Sr3Cu2Fe2As4 (space group P-3m1), neutral Sr vacancy (next to 6 As, 3 Cu and 3 Fe), 33-atom cell, from the pure elements by PBEsol -> defect formation energy 3.3 eV
Y2Rh5P2 (space group P4/mmm), neutral P vacancy, 36-atom cell, from the pure elements by PBEsol -> defect formation energy 4.0 eV
Ca2Pt6Si3 (space group P31m), Si_{Pt}× (10-fold site), 33-atom cell, from the pure elements by HSE06 (remark: doubtful: it includes the strain energy of another functional's geometry) -> defect formation energy 0.7 eV
NdAl3B4O12 (space group R32), V_{B}× (site 1 of 2), 40-atom cell, from the pure elements by SevenNet-l3i5+D3(BJ) (machine-learned potential) -> defect formation energy 10.9 eV
Hf2CSb (space group P63/mmc), neutral Hf-on-Sb antisite, 32-atom cell, from the pure elements by SevenNet-0 (machine-learned potential) -> defect formation energy 1.5 eV
Mg3ZnGa4 (space group P-1), neutral Mg-on-Ga antisite, 32-atom cell, from the pure elements by PBEsol -> defect formation energy 0.2 eV
CdAs2 (space group Pna21), neutral Cd vacancy, 24-atom cell, Cd-rich by HSE06 (remark: doubtful: it includes the strain energy of another functional's geometry) -> defect formation energy 2.9 eV
Sr2CaIr (space group Pnma), V_{Ir}×, 32-atom cell, from the pure elements by PBEsol -> defect formation energy 0.8 eV
Y3Ag2Si4 (space group C2/m), V_{Ag}×, 27-atom cell, from the pure elements by r2SCAN+SOC (remark: doubtful: it includes the strain energy of another functional's geometry) -> defect formation energy 0.8 eV
Ag4GeSb3Te8 (space group R-3m), V_{Ag}× (site 2 of 2), 32-atom cell, from the pure elements by PBEsol -> defect formation energy 0.1 eV
CaSc2Zn9 (space group C2/m), Zn_{Sc}×, 36-atom cell, from the pure elements by r2SCAN -> defect formation energy 1.2 eV
LiH3Se2O6 (space group Pc), V_{O}× (site 3 of 6), 48-atom cell, from the pure elements by r2SCAN+D4 -> defect formation energy 2.3 eV
Mg5IrPt4 (space group P4/mmm), Mg_{Pt}× (next to 8 Mg and 6 Pt), 40-atom cell, from the pure elements by optB88-vdW (remark: doubtful: it includes the strain energy of another functional's geometry) -> defect formation energy 1.8 eV
Ca2Y3S6 (space group C2/m), neutral Ca vacancy, 33-atom cell, from the pure elements by MACE-MPA-0 (machine-learned potential) -> defect formation energy 2.2 eV
Ti6InBi (space group Pm-3), Bi_{Ti}×, 32-atom cell, from the pure elements by r2SCAN+D3(BJ)-ATM -> defect formation energy 0.7 eV
CaRh2Ge2 (space group P4/nmm), V_{Rh}× (4-fold site), 30-atom cell, from the pure elements by AM05 (remark: doubtful: it includes the strain energy of another functional's geometry) -> defect formation energy 1.8 eV
Pt9AgCu2 (space group P4/mmm), Ag_{Pt}× (site 4 of 4), 48-atom cell, from the pure elements by PBEsol -> defect formation energy 0.3 eV
YLuSc2O6 (space group R3), V_{Lu}×, 40-atom cell, from the pure elements by MS-PBEl (remark: doubtful: it includes the strain energy of another functional's geometry) -> defect formation energy 12.5 eV
ZrPt6Zn5 (space group C2/m), V_{Zn}× (site 3 of 3), 36-atom cell, from the pure elements by PET-MAD-S 1.6 (machine-learned potential) -> defect formation energy 1.5 eV
BaZnGa (space group P-6m2), V_{Ga}×, 24-atom cell, from the pure elements by WC (remark: doubtful: it includes the strain energy of another functional's geometry) -> defect formation energy 1.7 eV
CaPdZn11 (space group P-1), V_{Zn}× (site 4 of 7), 26-atom cell, from the pure elements by HSE06 (remark: doubtful: it includes the strain energy of another functional's geometry) -> defect formation energy 0.7 eV
Li4CdP2 (space group R-3m), P_{Cd}×, 28-atom cell, from the pure elements by WC (remark: doubtful: it includes the strain energy of another functional's geometry) -> defect formation energy 0.3 eV
KAlS2 (space group C2/c), V_{S}×, 32-atom cell, from the pure elements by PBEsol -> defect formation energy 3.4 eV
NbWIrO9 (space group P3), V_{O}× (next to 1 Nb and 1 W), 36-atom cell, from the pure elements by HSE06 (remark: doubtful: it includes the strain energy of another functional's geometry) -> defect formation energy -0.6 eV
Mg3Pd2AuGa3 (space group P-62m), Mg_{Pd}×, 27-atom cell, from the pure elements by HSE06 (remark: doubtful: it includes the strain energy of another functional's geometry) -> defect formation energy 1.9 eV
AlB2-type VB2 (space group P6/mmm), neutral N interstitial, 24-atom cell, B-rich by rSCAN (remark: doubtful: it includes the strain energy of another functional's geometry) -> defect formation energy 5.1 eV
Sr2IrGe (space group Amm2), V_{Ir}×, 32-atom cell, from the pure elements by MACE-MPA-0 (machine-learned potential) -> defect formation energy 0.8 eV
HfTiSnS6 (space group P3m1), V_{Hf}×, 36-atom cell, from the pure elements by PBEsol (remark: doubtful: it includes the strain energy of another functional's geometry) -> defect formation energy 9.2 eV
CaNiGa6 (space group P4/mmm), V_{Ga}× (5-fold site), 32-atom cell, from the pure elements by LDA (remark: doubtful: it includes the strain energy of another functional's geometry) -> defect formation energy 1.0 eV
K3In2Br5 (space group I4/mmm), V_{K}× (site 2 of 2), 30-atom cell, from the pure elements by AM05 (remark: doubtful: it includes the strain energy of another functional's geometry) -> defect formation energy 3.4 eV
K2ZnTe2 (space group C2/c), V_{K}×, 30-atom cell, from the pure elements by SevenNet-l3i5 (machine-learned potential) -> defect formation energy 1.9 eV
Ag2CdSnSe4 (space group Pm), Sn_{Cd}×, 32-atom cell, from the pure elements by r2SCAN+SOC (remark: doubtful: it includes the strain energy of another functional's geometry) -> defect formation energy 0.3 eV